Task: estimate the r2SCAN+rVV10 result for a Ge dangling bond (backed by two Ge and one O) near the interface of HfO2 on Ge(001) (0.4 Å into the Ge from interface 2, the lower (001) face of Ge against HfO2, total charge 0, reaction: among the atoms of Ge• + HF, a step that breaks Ge-O, O-Hf, O-Hf, O-Hf, Hf-O, Hf-O, Hf-O, O-Hf, O-Hf, O-Hf, O-H and Hf-F and forms Ge-F and Ge-H) (remark: one path at one site in one model; the start was held apart, and is no minimum; may include a change elsewhere in the stack; the path dips below its start; not checked against measurements).
Answer: energy of the initial state with respect to the neutral dangling bond plus free HF -0.98 eV